Calculated properties

We ran r²SCAN+D4 on silver bismuth tetraiodide (#10) and found that its average electron effective mass is 0.41 m₀.

When IrCa2H6 (#225) is calculated with DFT-PBEsol, the atomic volume is 10.2 Å^3/atom.

When OsV3Hf2 (#166) is calculated with isotropic Eliashberg theory in PBEsol, the superconducting critical temperature T_c from the isotropic Eliashberg equations is 0.0 K.

When Th2KSe4S2 (#71) is calculated with r²SCAN+rVV10, the flat-surface solar absorptance is 62 %, the localised surface plasmon Q factor (−ε_1/ε_2) for 633 nm light is 0.00 and the spectral reflectance at 633 nm is 38 %.

When Ba2MgMoN4 (P3121) is calculated with DFT-r2SCAN, the atomic volume is 18.4 Å^3/atom.

We ran r²SCAN, static, by perturbation theory on SrK4Si3O9 (#40) and found that its powder average of the second-order non-linear coefficient d at zero frequency is 0.14 pm/V and its max. static d_eff (all polarizations parallel) is 0.24 pm/V.

We ran DFT-r2SCAN on ZrTcSb (F-43m) and found that its E_form is -0.24 eV per atom.

Measurements on ScPO4 (pretulite, I41/amd) find a density of 3.71 g/cm³ (calculated from X-ray cell). We ran DFT-r2SCAN on scandium phosphate (#88) and found that its calculated density is 4.04 g cm⁻³, its E_compound − E_competing phases is 107 meV atom⁻¹ and its E_coh is 6.19 eV per atom.

When Li2CaSi3 (Cmcm) is calculated with DFT-PBEsol, the calculated density is 2.23 g cm⁻³ and the electronic DOS g(E_F) is 0.32 per eV per atom.

In the lab, BeF2 (amorphous) shows a density of 1.986 g/cm³ (298 K). In the lab, BeF2 (phase not stated) shows a cohesive energy of 5.13 eV per atom (heats of formation). We ran r²SCAN+rVV10 on beryllium fluoride (#186) and found that its calculated density is 1.73 g cm⁻³, its E_compound − E_competing phases is 29 meV atom⁻¹ and its E_coh is 5.38 eV per atom.

We ran DFT-HSE06 on AgAlI4 (I41/a) and found that its theoretical min. direct gap is 3.79 eV.

When sinhalite (AlMgBO4) is calculated with DFT-HSE06, the E_form is -2.90 eV per atom.